Calculations on the (100) surface of sodium palladium selenide (Na2PdSe2) (Cmc2_1) (thickness t = 7.4 Å) with MACE-MPA-0 (machine-learned potential) yield an E_surf of 0.72 J m-2.
With r2SCAN meta-GGA, we obtain for the (110) surface of hafnium vanadium nitride (Hf4VN4) (I4/m) (thickness t = 14.6 Å) an E_surf of 2.89 J m-2.
With r²SCAN+SOC, we obtain for the (100) surface of Y2Pt2In (P4/mbm) (3.8 Å film) an E_surf of 1.41 J m-2.
With MS-PBEl, we obtain for the (10-10) surface of calcium antimonide (CaSb) (P6_3/mmc) (thickness t = 8.2 Å) (remark: doubtful: the cells may differ in a second way, such as a distortion that only some of them made, so their differences needn't come from the stated change) an E_surf of 0.42 J m-2.
With r2SCAN meta-GGA, we obtain for Se1 Si1 Y2(10-10) surface (R-3m) (thickness t = 4.7 Å) an E_surf of 1.21 J m-2.
With optB88-vdW, we obtain for the (11-20) surface of Sr2PtAl intermetallic (R3m) (thickness t = 10.8 Å) (remark: doubtful: it includes the strain energy of another functional's geometry) an E_surf of 0.70 J m-2.
With MACE-MPA-0 (machine-learned potential), we obtain for the (110) surface of MoRh2Al (P4/mmm) (9.9 Å film) an E_surf of 2.31 J m-2.
Calculations on CrB-type NdPt(100) surface (thickness t = 5.8 Å) with MACE-MPA-0 (machine-learned potential) yield an E_surf of 1.10 J m-2.